Calculated properties

compound; space group; system; method; remark; first (lowest) phonon-scattering resonance frequency, from phase shifts, whether sharp or broad [THz]
ZnInGaO4; #160; nitrogen incorporated on the oxygen sublattice (NO), ordered model, neutral defect with 1 unpaired electron, O site with 3 Ga and 1 Zn nearest neighbors; HSE06 (partly with r²SCAN force constants) + T-matrix; "not checked against measurements; leaves out scattering by the defect's spin or reorientation; the real, disordered material conducts heat much less well"; 3.1